Computed values

According to r2SCAN, a Pt-for-Ta substitution in cubic KTO (substituted fraction x = 1/7) has a substitutional energy of 10.60 eV.
According to r2SCAN, an I-for-Te substitution in Y₂BiTe (R3̄m) (substituted fraction x = 1/7) has a substitutional energy of 1.41 eV.
At the r2SCAN level, a Re-for-Nb substitution in fergusonite lanthanum niobate (substituted fraction x = 1/4) shows a substitutional energy of 5.35 eV.
According to MS-PBEl, Mo substituting for Ta in LiTaCoGa (F-43m) (1 in 8) (remark: doubtful: it includes the strain energy of another functional's geometry) has a substitutional energy of 1.44 eV.
According to optB88-vdW, an As-for-Nb substitution in L12 NbRu₃ (substituted fraction x = 1/8) (remark: doubtful: it includes the strain energy of another functional's geometry) has a substitutional energy of 1.88 eV.
According to r²SCAN+D3(BJ)-ATM, a Sn-for-Ga substitution (site 2 of 2) in Sc₃In₃Ga₂N₈ (P2/m) (substituted fraction x = 1/4) has a substitutional energy of 1.67 eV.
At the r²SCAN+SOC level, Pb substituting for In in Au2CuIn (I-4m2) (1 in 9) (remark: doubtful: it includes the strain energy of another functional's geometry) shows a substitutional energy of 1.14 eV.
At the vdW-DF3-opt2 level, a Cd-for-Zn substitution (next to 4 Se) in Zn₄SSe₃ (P4̄m2) (substituted fraction x = 1/16) (remark: doubtful: it includes the strain energy of another functional's geometry) shows a substitutional energy of 0.41 eV.
According to HSE06, In substituting for Pd in Pt2Pd4B (Fddd) (1 in 16) has a substitutional energy of -1.53 eV.
At the LDA level, a P-for-Se substitution (site 1 of 3) in a sheet of Hf₂PtS₃Se₃ (substituted fraction x = 1/9) (remark: doubtful: it includes the strain energy of another functional's geometry) shows a substitutional energy of 1.59 eV.
At the PBEsol level, a Mn-for-Sn substitution in NaCl-type tin monoselenide (substituted fraction x = 1/16) (remark: doubtful) shows a substitutional energy of 0.78 eV.
According to PBEsol, a Mg-for-Sc substitution in ScCo₃B₂ (P6/mmm) (substituted fraction x = 1/6) has a substitutional energy of 1.76 eV.
According to MACE-MPA-0 (machine-learned potential), a Pd-for-In substitution in NaCl-type indium phosphide (substituted fraction x = 1/16) has a substitutional energy of -0.26 eV.
According to r2SCAN, a W-for-vanadium substitution (site 2 of 4) in Nb₃V₈Al (P3m1) (substituted fraction x = 1/24) has a substitutional energy of 0.06 eV.
At the PET-OMAD-S (machine-learned potential) level, a Sb-for-S substitution in indium monosulfide (InS) (Pnnm) (substituted fraction x = 1/16) (remark: doubtful: it relaxed to a cell whose proportions differ from the given one's by over 8%) shows a substitutional energy of 1.81 eV.
According to LAK, Sn substituting for Ge in BaMg2AgGe (I4mm) (1 in 5) (remark: doubtful: it includes the strain energy of another functional's geometry) has a substitutional energy of 0.14 eV.
According to rev-vdW-DF2, a Zr-for-Ta substitution (site 1 of 4) in Ta₁₅W (Pm3̄m) (substituted fraction x = 1/30) (remark: doubtful: it includes the strain energy of another functional's geometry) has a substitutional energy of 0.43 eV.
According to r2SCAN, a P-for-Ge substitution in Y₄SiGeS₂ (I4̄m2) (substituted fraction x = 1/4) has a substitutional energy of -1.94 eV.
According to HSE06, a Hg-for-Ag substitution in Ca₂Mg₃Ag (P6₃/mmc) (substituted fraction x = 1/6) has a substitutional energy of -0.53 eV.
According to r²SCAN-L, an In-for-Sc substitution (site 2 of 2) in Sc₂AlN₃ (Pmmn) (substituted fraction x = 1/16) (remark: doubtful: it includes the strain energy of another functional's geometry) has a substitutional energy of 4.78 eV.
According to r2SCAN, Cl substituting for O (site 2 of 2) in K3YB2O6 (Pnnm) (1 in 24) has a substitutional energy of 4.87 eV.
According to r²SCAN+rVV10, a Si-for-Se substitution in skippenite (Bi₂Se₂Te) (R3̄m) (substituted fraction x = 1/14) has a substitutional energy of 2.77 eV.
According to HSE06, a Br-for-O substitution in rhombohedral LAO (R3̄c) (substituted fraction x = 1/24) (remark: doubtful: it includes the strain energy of another functional's geometry) has a substitutional energy of 9.35 eV.
According to PBEsol, Au substituting for Rh in HfRh2Ga (P4/mmm) (1 in 16) has a substitutional energy of 1.82 eV.
According to r2SCAN, an Ag-for-Cu substitution in Ba₂IrCu (R3m) (substituted fraction x = 1/7) has a substitutional energy of 0.19 eV.
According to PET-OMat-S (machine-learned potential), Sb substituting for Te (site 2 of 2) in Ta2MoSe4Te2 (P3m1) (1 in 8) (remark: doubtful: it includes the strain energy of another functional's geometry) has a substitutional energy of 0.99 eV.
At the r2SCAN level, O substituting for N (site 3 of 3) in Ga4Al2N5P (R3) (1 in 10) shows a substitutional energy of -0.75 eV.
According to HSE06, a N-for-P substitution (site 1 of 2) in B₇P₂As₃Sb₂ (R3m) (substituted fraction x = 1/6) (remark: doubtful: it includes the strain energy of another functional's geometry) has a substitutional energy of 2.67 eV.
According to rVV10, an As-for-Se substitution (site 2 of 5) in TaSn₄Se₁₀ (P3̄m1) (substituted fraction x = 1/30) has a substitutional energy of 1.35 eV.
According to r2SCAN, a Sn-for-Sb substitution in Hf₄AlC₂Sb (P6̄m2) (substituted fraction x = 1/4) has a substitutional energy of -0.05 eV.
At the MACE-MPA-0 (machine-learned potential) level, Au substituting for Cd (site 2 of 3) in ScCd3InO6 (R3m) (1 in 12) shows a substitutional energy of 3.19 eV.
At the PBEsol level, Li substituting for Pd in PdTl2 (I4/mcm) (1 in 8) shows a substitutional energy of -0.09 eV.